crystal & symmetry & theory & remark & mixing enthalpy with respect to R3 ScIn$_2$AlO$_6$ and R3 ScGa$_2$AlO$_6$ [meV/atom] \\
\hline
AlGaInScO$_6$ & R3 & LAK & doubtful: it includes the strain energy of another functional's geometry & 26.22 \\